First-principles data

r2SCAN+D4 predicts that ordered InSe₀.₇₅S₀.₂₅ (Pmn2₁, #31) has a directional harmonic mean hole mass ⟨1/m_h*⟩⁻¹ of 0.238 m_e.